Calculated properties

[r²SCAN] monoclinic tin tantalum oxide SnTaO3 (No. 5): shortest interatomic distance d_min = 1.924 Å
[GGA-PBEsol] rhombohedral indium gallium antimonide In4Ga3Sb7 (No. 146), neutral antimony vacancy defect (site 1 of 3), 28-atom cell (remark: doubtful): net spin magnetisation per cell = 0.215 μ_B, maximum local spin moment = 0.027 μ_B